Al2Ga5ScN8 (Cm, no. 8) was studied in hybrid DFT (HSE06), where its calculated widest gap near the Fermi level equals 3.683 eV and its calculated gap between filled and empty levels equals 3.683 eV.
Se substituting for P (site 4 of 7) in Al6BP7 (R3m) (1 in 21) was studied in DFT-PBEsol, where its calculated widest gap near the Fermi level equals 0.827 eV and its calculated gap between filled and empty levels equals 0.000 eV.
Within hybrid DFT (HSE06), FeTl3Cl5 (Fmmm, no. 69) (remark: doubtful) is found to have a calculated widest gap near the Fermi level of 2.994 eV.
Within DFT (r2SCAN), a substitutional P impurity at the Se site (PSe) (next to 3 Cd and 1 Zn) in Zn2HgCd2Se5 (R3m, no. 160) (substituted fraction x = 1/20) (remark: doubtful: the moment doesn't fit the electron count, so bands are partly filled on this k-mesh) is found to have a calculated widest gap near the Fermi level of 0.519 eV and a calculated gap between filled and empty levels of 0.000 eV.
A substitutional Ni impurity at the B site (NiB) in c-boron nitride (substituted fraction x = 1/27) was studied in r2SCAN0 (remark: doubtful), where its calculated widest gap near the Fermi level equals 3.512 eV. In experiments on undoped BN (cubic, F-43m), the band gap is 6.4 eV.
barytocalcite CaBaC2O6 was studied in hybrid DFT (HSE06), where its calculated widest gap near the Fermi level equals 6.720 eV and its calculated gap between filled and empty levels equals 6.720 eV.
A neutral Al monovacancy (VAl) (site 3 of 8) in Al8PAs5Sb2 (Cm, no. 8) (supercell of 32 atoms) was studied in hybrid DFT (HSE06) (remark: doubtful: the moment doesn't fit the electron count, so bands are partly filled on this k-mesh), where its calculated widest gap near the Fermi level equals 0.506 eV, its calculated gap between filled and empty levels equals 0.000 eV, its net spin moment of the cell equals 2 μB and its largest spin moment on one atom equals 0.302 μB.
A substitutional Se impurity at the S site (SeS) (site 3 of 5) in a sheet of Mo3S5Te (substituted fraction x = 1/15) was studied in HSEsol, where its calculated widest gap near the Fermi level equals 2.095 eV and its calculated gap between filled and empty levels equals 2.095 eV.